First-principles data

Q: What does HSE06 on r2SCAN+rVV10 geometries give for HfS$_{2}$ on H-MoTe$_{2}$ (antiparallel heterobilayer, AbA BaC stacking) (sites lettered from the bottom, anions in capitals, strained to a common lattice) (remark: not checked against measurements)?
A: The computed bandgap is 0.3 eV.

Q: What does HSE06 on r2SCAN+rVV10 geometries give for wurtzite GaN with La on 16.7% of the cation sites ((0001) film at +2% biaxial strain, one quasi-random Ga40La8N48 cell, uniform polarization reversal through the layered hexagonal structure)?
A: The computed bandgap (at the transition state) is 2.3 eV.

Q: What does DFT (LDA) give for Al- and F-doped o-Hf$_{0.5}$Zr$_{0.5}$O$_{2}$ (Pca2₁), Al on 3.12% of cation sites and F on 1.56% of anion sites (stress-free, one quasi-random Zr16Hf15AlO63F cell) (remark: not checked against measurements)?
A: The computed bandgap (counting any defect levels) is 4.1 eV.

Task: estimate the DFT (r2SCAN) result for HfO$_{2}$ (polar orthorhombic Pca2₁) doped with Ca on 3.12% of the cation sublattice and charge-balanced by vacancies on 1.56% of O sites ((001) film at 0% biaxial strain, one quasi-random Hf31CaO63 cell) (remark: not checked against measurements).
Answer: computed bandgap (counting any defect levels) 4.1 eV

Q: What does DD-PBE0 on r2SCAN+rVV10 geometries give for a rutile cell of 8 TiO$_{2}$ formula units with 2 Ti replaced with Ga and 1 O atom removed (lowest arrangement found, (110) film at +2% biaxial strain, space group P1) (remark: not checked against measurements; for one orientation of the dopants)?
A: The computed bandgap is 3.6 eV.

Q: What does HSE06 on r2SCAN+rVV10 geometries give for Zn-Zr co-doped wurtzite AlN with 16.7% Zn and 16.7% Zr on the cation sites ((0001) film at +2% biaxial strain, one quasi-random Al32Zn8Zr8N48 cell) (remark: this method missed its lab check)?
A: The computed bandgap (counting any defect levels) is 2.9 eV.

Task: estimate the HSE06 on r2SCAN+rVV10 geometries result for polar orthorhombic (Pca21) Hf0.5Zr0.5O2 with Y on 6.25% of the cation sites and Ta on 6.25% of the cation sites (stress-free, one quasi-random Hf14Zr14Y2Ta2O64 cell, uniform polarization reversal with oxygen crossing the cation planes, through Pbcm).
Answer: computed bandgap (at the transition state) 5.2 eV

Task: estimate the DD-PBE0 on r2SCAN+rVV10 geometries result for Al/F co-doped SrTiO$_{3}$ perovskite (1 Al replacing Ti and 1 F replacing O per 8 f.u.) (lowest arrangement found, stress-free, space group P1) (remark: not checked against measurements; its symmetry isn't settled).
Answer: computed bandgap 3.4 eV

Task: estimate the G0W0@PBEsol on r2SCAN+rVV10 geometries result for Ruddlesden-Popper Ba$_{2}$ZrO$_{4}$ (I4/mmm) (remark: not checked against measurements; functionals give different space groups).
Answer: computed bandgap 5.2 eV

Task: estimate the DFT (LDA) result for ZrO$_{2}$ in the monoclinic P21/c phase (clamped to the polar phase's (101) plane at -3% biaxial strain, in its own lowest orientation) (remark: not checked against measurements; the monoclinic phase is strongly distorted).
Answer: computed bandgap 4.0 eV

Q: What does HSE06 on r2SCAN+rVV10 geometries give for 4H-SmScO$_{3}$ (stress-free, space group P31c) (remark: not checked against measurements; the 4H hexagonal cell's phonons weren't tested; 4f levels left out)?
A: The computed bandgap is 5.6 eV.

Q: What does HSE06 on r2SCAN+rVV10 geometries give for layered hexagonal AlN alloyed with Zn and W (25% and 8.33% of the cation sublattice, respectively), flat layers imposed (stress-free, one quasi-random Al32Zn12W4N48 cell) (remark: this method missed its lab check; a structure wasn't relaxed in its final electronic state; an electronic state is unsure; a structure has almost no gap, so the k-mesh may be too coarse)?
A: The computed bandgap (counting any defect levels) is 0.0 eV.

Q: What does HSE06 on r2SCAN+rVV10 geometries give for a 180° wall with an (010) wall plane in the polar o-phase (Pca2_1) of Hf$_{0.5}$Zr$_{0.5}$O$_{2}$ (with the tetragonal pattern reversed and the polar layers in register, which is locally Pbca, cations ordered in planes that alternate along b) (remark: not checked against measurements)?
A: The computed bandgap (of a single domain, on the supercell's k-mesh) is 5.7 eV, the computed bandgap (with the walls, on the supercell's k-mesh) is 5.6 eV, the valence band edge relative to the single-domain value is -0.01 eV and the conduction band edge relative to a single domain's is -0.05 eV.

Task: estimate the HSE06 on r2SCAN+rVV10 geometries result for Zn/Si co-doped zinc-blende AlN (16.7% Zn and 16.7% Si, as fractions of cation sites) (stress-free, one quasi-random Al32Zn8Si8N48 cell) (remark: this method missed its lab check).
Answer: computed bandgap (counting any defect levels) 3.7 eV

Q: What does HSE06 on r2SCAN+rVV10 geometries give for Hf$_{0.5}$Zr$_{0.5}$O$_{2}$ (polar orthorhombic Pca2₁) doped with Sc on 6.25% of the cation sublattice and charge-balanced by vacancies on 1.56% of O sites ((001) film at -3% biaxial strain, one quasi-random Hf15Zr15Sc2O63 cell, lowest unconstrained path found for polarization reversal in 32 formula units)?
A: The computed bandgap (at the transition state) is 4.9 eV.

Q: What does DD-PBE0 on r2SCAN+rVV10 geometries give for Ba$_{4}$Zr$_{3}$O$_{10}$ (I4/mmm)?
A: The computed bandgap is 5.1 eV.

Q: What does DD-PBE0 on r2SCAN+rVV10 geometries give for r-TiO$_{2}$ (rutile phase) ((111) film strained 25% of the way to the lattice of MoO2, space group C2/c) (remark: not checked against measurements)?
A: The computed bandgap is 3.1 eV.

Q: What does r2SCAN+rVV10 give for the perovskite phase of CaTiO$_{3}$ ((001) film clamped to the lattice of LaNiO3, space group P21/m) (remark: not checked against measurements)?
A: The computed bandgap is 2.8 eV.

Task: estimate the r2SCAN+rVV10 result for the 180° domain wall on (11-20) in wurtzite ZnSe (the armchair inversion boundary, at -3% biaxial strain across the polar axis) (remark: not checked against measurements; small changes of the gap are unreliable).
Answer: computed bandgap (of a single domain, on the supercell's k-mesh) 1.9 eV, computed bandgap (with the walls, on the supercell's k-mesh) 2.0 eV, valence band edge relative to the single-domain value 0.00 eV and conduction band edge relative to a single domain's 0.07 eV

Task: estimate the HSE06 on r2SCAN+rVV10 geometries result for antipolar orthorhombic (Pbca) Hf0.5Zr0.5O2 with Ga on 6.25% of the cation sites and compensating vacancies on 1.56% of the O sites (clamped to the polar phase's (111) plane at +2% biaxial strain, in its own lowest orientation, one quasi-random Hf15Zr15Ga2O63 cell) (remark: not checked against measurements).
Answer: computed bandgap (counting any defect levels) 5.4 eV

Q: What does HSE06 on r2SCAN+rVV10 geometries give for α-PbO$_{2}$-like TiO$_{2}$ with Ge occupying 5 of the Ti sites in 8 formula units (one quasi-random cell, stress-free, space group P1) (remark: not checked against measurements; the α-PbO2-type cell's phonons weren't tested)?
A: The computed bandgap is 4.2 eV.

Task: estimate the HSE06 on r2SCAN+rVV10 geometries result for rock salt Al0.67Sc0.33N with B on 2.08% of the cation sites (stress-free, one quasi-random Al31Sc16BN48 cell) (remark: this method missed its lab check).
Answer: computed bandgap (counting any defect levels) 2.6 eV

Q: What does HSE06 on r2SCAN+rVV10 geometries give for 1L-GeS in the SnS-type phase (relaxed from a polar start) (remark: not checked against measurements)?
A: The computed bandgap is 2.4 eV.

Task: estimate the DFT-PBEsol result for polar orthorhombic (Pca21) Hf0.5Zr0.5O2 with Y on 12.5% of the cation sites and compensating vacancies on 3.12% of the O sites ((111) film at 0% biaxial strain, one quasi-random Hf14Zr14Y4O62 cell) (remark: not checked against measurements).
Answer: computed bandgap (counting any defect levels) 3.8 eV